DFT results

compound  space group  system  functional  remark  result
SrLaGaO4  I4mm  -  r2SCAN  signs depend on the cell's orientation  nonlinear optical coefficient d31 -1.89 pm/V; nonlinear optical coefficient d33 1.86 pm/V
Y2NiCu3Ga4  P-4m2  -  r2SCAN  -  (1/ρ)(dρ/dT) at 300 K 0.35 % per K; ρ(77 K) 4.0 uOhm cm; 8 nm wire resistivity at 300 K along the best of three axes 27 uOhm cm; 300 K current-weighted mean free path of conduction electrons 5.4 nm; Drude scattering time τ at 300 K 8.5 fs; carrier thermal conductivity at 300 K according to the Wiedemann–Franz law 35 W/m·K
AgPtRhO4  Imma, #74  at 300 K  r2SCAN  -  cubic anharmonic force as a percentage of the harmonic force at classical thermal displacements 14; % of heat-carrying phonon scattering from 4ph processes 6; coherence contribution to lattice thermal conductivity in percent 4
SmGaSb2  C2221, #20  -  r2SCAN  -  phonon cutoff energy 28 meV